Simulation summary

[GFN1-xTB (tight binding)] ordered Ge0.125Si0.875 [P-43m]: lowest optical phonon at the zone centre (negative if imaginary) = 98.87 cm⁻¹